First-principles data

Within HISS, a (010) slab of Sr2FeO3 (Immm) (t_film = 7.6 Å) is found to have an electron affinity of 1.18 eV.